We ran r2SCAN+D3(BJ) on ordered In2Se2.5S0.5 (space group Cm) and found that its volume is 25.5 Å³ per atom.

We ran r2SCAN+D3(BJ)-ATM on BaCdH2O2F2 (space group Pm) (remark: doubtful) and found that its hole mass (harmonic mean over directions) is 4.136 m_e.

When Al5NbTi2 (space group Pmm2) is calculated with MACE-MPA-0 (machine-learned potential), the energy of formation is -0.39 eV per atom.

We ran r2SCAN on MnFr2I2Cl4 (space group I4/mmm) and found that its energy of formation is -1.57 eV per atom.

We ran HISS+SOC on TiRh3 (space group Pm-3m) and found that its density of states within about 0.2 eV of the Fermi level is 0.541 states/eV per atom and its mean Fermi velocity is 5.881 10⁵ m/s.

When CsHI2 (space group I4/mcm) is calculated with PBEsol, the volume is 40.6 Å³ per atom.

We ran rMS-RPBEl on ordered Sn0.125Si0.375Ge0.5 (space group P3m1) and found that its density of states within about 0.2 eV of the Fermi level is 0.079 states/eV per atom.

When GaAl2PdSr2 (space group P-6m2) is calculated with HSE06, the volume is 25.8 Å³ per atom.

When Al3CuLu2 (space group Cm) is calculated with rev-vdW-DF2, the density of states within about 0.2 eV of the Fermi level is 0.636 states/eV per atom.

We ran r2SCAN on SbAl3As4 (space group P3m1) and found that its energy of formation is -0.32 eV per atom.

When RhRbNa2Cl6 (space group R3) is calculated with HSE06 (remark: without LO-TO splitting), the top optical phonon is 315 cm⁻¹.

When Zn2Pt6N (space group P4/mmm) is calculated with SG4, the volume is 14.2 Å³ per atom.

We ran GFN1-xTB (tight binding) on SnSi4Ge2C (space group Cm) ((001) biaxial strain, ε = -1.5%) and found that its theoretical band gap is 0.00 eV.

We ran r2SCAN on W4Si3C (space group Fmm2) and found that its density is 12.48 g/cm³, its mean distance to the nearest neighbour is 2.371 Å, its lattice constant a is 6.152 Å, its lattice constant b is 6.653 Å, its lattice constant c is 10.81 Å and its mean distance from C to its 6 nearest neighbours is 2.361 Å.

When RhClBr2 (space group C2/m) is calculated with LDA (remark: doubtful: it includes the strain energy of another functional's geometry), the energy of formation is -0.79 eV per atom.

We ran GW (G0W0 from HSE06) on RbScO2 (space group R-3m) and found that its theoretical band gap is 2.88 eV.

We ran r2SCAN+SOC on Ru2MoTi (space group Cmcm) (remark: doubtful: it includes the strain energy of another functional's geometry) and found that its energy of formation is -0.32 eV per atom.

We ran SOGGA on GaIrS (space group Pmn21) (remark: doubtful) and found that its mean electronic relative permittivity is 20.14 and its long-wavelength refractive index (mean over directions) is 4.488.

When LaCsSe2 (space group P-3m1) is calculated with PBEsol, the volume is 35.3 Å³ per atom.

We ran r2SCAN on ZnCaBaTe3 (space group Cmcm) (+4.5% [001]/[100] shear strain) (remark: without LO-TO splitting) and found that its top optical phonon is 203 cm⁻¹.

We ran PBEsol+DMFT on Zr2Ti2PbP (space group I4mm) and found that its theoretical band gap is 0.00 eV.

When CuTa (space group Cmcm) is calculated with PBEsol, the bulk modulus is 193 GPa.

When TlSbF6 (space group R-3) is calculated with PET-MAD-S 1.6 (machine-learned potential), the energy of formation is -2.48 eV per atom.

We ran PET-OMat-S (machine-learned potential) on CuRhMg4 (space group I422) (+2.25% [110]/[001] shear strain) and found that its energy relative to the unstrained cell is 0.855 meV/atom and its shear stress is 0.663 GPa.

We ran SevenNet-l3i5 (machine-learned potential) on PdBaO3 (space group P6322) and found that its elastic constant C44 is 30.25 GPa, its Poisson's ratio (Hill average) is 0.328, its longitudinal speed of sound in a polycrystal is 4.714 km/s, its transverse speed of sound in a polycrystal is 2.385 km/s and its elastic Debye temperature is 303.6 K.

We ran LAK on HgNaCsSe2 (space group I-4m2) and found that its volume is 32.0 Å³ per atom.

We ran GFN1-xTB (tight binding) on Al3PAs2 (space group P3m1) (remark: without LO-TO splitting) and found that its top optical phonon is 408 cm⁻¹.

We ran HSE06 on ordered Ga0.5Al1.5NP (space group Pm) (+4.5% strain along the [001] axis, no transverse cell relaxation) and found that its theoretical band gap is 1.24 eV.

When PbBrI (space group R-3m) (+2% (0001) biaxial strain, out-of-plane dimension fixed) is calculated with LDA, the energy relative to the unstrained cell is 3.989 meV/atom and the mean in-plane stress, positive in tension is 0.856 GPa.

We ran HSEsol on Ge3Sn6C (space group R3m) (pressurized to 6 GPa) and found that its density of states within about 0.2 eV of the Fermi level is 0.110 states/eV per atom.

When Bi2Sr3Se6 (space group R-3m) (uniaxially strained by -1% along [1-100]) is calculated with HISS, the theoretical smallest direct gap is 1.486 eV.

When ordered Ge0.625Si0.375 (space group R3m) (uniaxially strained by +1.2% along [11-20]) is calculated with r2SCAN, the lowest optical phonon at the zone centre (negative if imaginary) is 62.26 cm⁻¹.